| Compound | Symmetry | Case | Theory | Remark | Result |
|---|---|---|---|---|---|
| Ca3B4H12O3 | Cmc2_1 | - | DFT (r2SCAN) | without LO-TO splitting | highest zone-center phonon 2495 cm⁻¹ |
| Cu3N | Pm-3m | electrons | r²SCAN + spin-orbit coupling | The undoped crystal's own electrons and holes change the coefficient by 10 μV/K or more up to 10¹⁸ per cm³ at 300 K, up to 10¹⁹ at 600 K and up to 10²⁰ at 900 K, and the second set's often at heavier doping and lower temperature too. Those values hang on the gap, and on giving electrons and holes the same relaxation time. r2SCAN usually makes a gap too narrow. HSE06 gives these bands a gap of 0.76 eV | Seebeck coefficient at 300 K (doping 1e+18 per cm³) -373 μV/K; Seebeck coefficient at 300 K (doping 1e+19 per cm³) -260 μV/K; Seebeck coefficient at 300 K (doping 1e+20 per cm³) -97 μV/K; Seebeck coefficient at 300 K (doping 1e+21 per cm³) -24 μV/K |
| PtK2S2 | Immm | 300 K | DFT (r2SCAN) | - | median free path (heat carriers) 16 nm; median speed (heat carriers) 2.3 km/s; median lifetime (heat carriers) 6.5 ps |
| IrScSi | Pnma | - | HSE06 + spin-orbit coupling | - | undoped conductivity over relaxation time (c, 300 K) 39 ×10¹⁸ per Ω m s; undoped conductivity over relaxation time (c, 600 K) 43 ×10¹⁸ per Ω m s; undoped conductivity over relaxation time (c, 900 K) 48 ×10¹⁸ per Ω m s |
| ZnHfPN | R-3m | electrons | HSE06 + spin-orbit coupling | - | Seebeck coefficient at 900 K (doping 1e+18 per cm³) -153 μV/K; Seebeck coefficient at 900 K (doping 1e+19 per cm³) -466 μV/K; Seebeck coefficient at 900 K (doping 1e+20 per cm³) -288 μV/K; Seebeck coefficient at 900 K (doping 1e+21 per cm³) -102 μV/K |
| Ta2Sr4O9 | P6_3/m | holes | HSE06 + spin-orbit coupling | The holes are so heavy that they may hop rather than move in bands, which the calculation assumes | Seebeck coefficient at 300 K (doping 1e+18 per cm³) 751 μV/K; Seebeck coefficient at 300 K (doping 1e+19 per cm³) 552 μV/K; Seebeck coefficient at 300 K (doping 1e+20 per cm³) 354 μV/K; Seebeck coefficient at 300 K (doping 1e+21 per cm³) 156 μV/K |
| aluminate sodalite Al6Ca4O12S | - | 600 K | DFT (r2SCAN) | - | cubic forces at classical thermal displacements percent of harmonic 21; four phonon percent of heat carrying phonons scattering 22; tunnelling percent of conductivity 30 |
| GaZn2AsO6 | C2/c | - | DFT (r2SCAN) | - | electronic permittivity 3.94; ionic permittivity 7.99; refractive index 1.98; birefringence 0.068; reflectance below the gap 0.109; electronic polarisability 12.4 Å³ per formula unit |
| RbCd(CO3)F | P-6m2 | - | DFT (r2SCAN) | - | energy above hull 43 meV/atom; cohesive energy 4.58 eV/atom; density 4.50 g/cm³ |
| MoZnO4 | P-1 | - | DFT (r2SCAN) | - | vibrational free energy (50 K) 68 meV/atom; vibrational free energy (100 K) 66 meV/atom; vibrational free energy (200 K) 54 meV/atom; vibrational free energy (298 K) 35 meV/atom; vibrational free energy (600 K) -60 meV/atom; vibrational free energy (1000 K) -241 meV/atom |
| NbNiB2 | Pnma | - | DFT (r2SCAN) | - | compliances at 0 K (S11) 2.46 1/TPa; compliances at 0 K (S22) 2.65 1/TPa; compliances at 0 K (S33) 2.13 1/TPa; compliances at 0 K (S12) -0.90 1/TPa; compliances at 0 K (S13) -0.28 1/TPa; compliances at 0 K (S23) -0.63 1/TPa |
| Ruddlesden-Popper TiSr2O4 | - | - | DFT (r2SCAN) | - | rms displacement at 298 K (Sr, c) 0.066 Å; rms displacement at 298 K (Sr, perpendicular to c) 0.085 Å; rms displacement at 298 K (Ti, c) 0.072 Å; rms displacement at 298 K (Ti, perpendicular to c) 0.058 Å; rms displacement at 298 K (O, c) 0.081 Å; rms displacement at 298 K (O, perpendicular to c) 0.089 Å |
| CaTa2O6 | Pnma | at 600 K | DFT (r2SCAN) | - | cubic forces at classical thermal displacements percent of harmonic 19; four phonon percent of heat carrying phonons scattering 10; tunnelling percent of conductivity 24 |
| Sn6SiO8 | P6_3mc | electrons | r²SCAN + spin-orbit coupling | - | highest power factor over relaxation time (300 K) 11 ×10¹⁰ W/(m K² s); highest power factor over relaxation time (600 K) 28 ×10¹⁰ W/(m K² s); highest power factor over relaxation time (900 K) 38 ×10¹⁰ W/(m K² s) |
| GeAs4Se8 | F-43m | electrons | r²SCAN + spin-orbit coupling | The undoped crystal's own electrons and holes change the coefficient by 10 μV/K or more up to 10¹⁸ per cm³ at 600 K and up to 10¹⁹ at 900 K, and the second set's often at heavier doping and lower temperature too. Those values hang on the gap, and on giving electrons and holes the same relaxation time. r2SCAN usually makes a gap too narrow. HSE06 gives these bands a gap of 0.85 eV | highest power factor over relaxation time (300 K) 7.7 ×10¹⁰ W/(m K² s); highest power factor over relaxation time (600 K) 22 ×10¹⁰ W/(m K² s); highest power factor over relaxation time (900 K) 36 ×10¹⁰ W/(m K² s) |
| Pd3Sr2P3 | Immm | - | DFT (r2SCAN) | - | superconducting gap 0.028 meV; London penetration depth 74 nm; coherence length 2900 nm; Sommerfeld coefficient with phonon enhancement 6.6 mJ/(K² mol of formula units); states of both spins at Fermi level 0.25 per eV per atom; plasma energy 3.1 eV |
| Lu2C3N6 | R-3c | - | DFT (r2SCAN) | - | static dielectric constant 8.4 |
| KZn2HP2O8 | P-1 | - | DFT (r2SCAN) | - | electron Frohlich coupling 3.11; electron polaron binding 167 meV; electron polaron mass 1.0 m_e; hole Frohlich coupling 12.7; mean longitudinal polar phonon 51 meV |
| BeCdO2 | I-42d | - | DFT (r2SCAN) | - | elastic constant (C11) 262 GPa; elastic constant (C12) 126 GPa; elastic constant (C13) 134 GPa; elastic constant (C33) 148 GPa; elastic constant (C44) 94.4 GPa; elastic constant (C66) 67.4 GPa |
| zinc-blende GaP | F-43m | P 2p core level, reference: CoP, in space group 62 | DFT (r2SCAN) | - | binding energy from the valence band top 127.96 eV; binding energy shift -1.54 eV; initial state part of the shift -2.02 eV; screening part of the shift 0.48 eV |
| tetragonal Cu3YBa2O6 | - | - | PBEsol+U | - | electronic permittivity 6.16; ionic permittivity 11.5; refractive index 2.48; birefringence 0.419; reflectance below the gap 0.181; electronic polarisability 26.2 Å³ per formula unit |
| cubic perovskite HgRbF3 | Pm-3m | electrons | HSE06 + spin-orbit coupling | - | Seebeck coefficient at 900 K (doping 1e+18 per cm³) -511 μV/K; Seebeck coefficient at 900 K (doping 1e+19 per cm³) -315 μV/K; Seebeck coefficient at 900 K (doping 1e+20 per cm³) -137 μV/K |
| ZrGa5La3O14 | P321 | 600 K | DFT (r2SCAN) | - | lattice thermal conductivity (a) 1.1 W/(m K); lattice thermal conductivity (b) 1.1 W/(m K); lattice thermal conductivity (c) 1.3 W/(m K) |
| Ga2CaBa2P4 | C2/m | - | r²SCAN+rVV10 | - | rms displacement along one axis at 298 K (Ba) 0.104 Å; rms displacement along one axis at 298 K (Ca) 0.097 Å; rms displacement along one axis at 298 K (Ga) 0.094 Å; rms displacement along one axis at 298 K (P) 0.092 Å |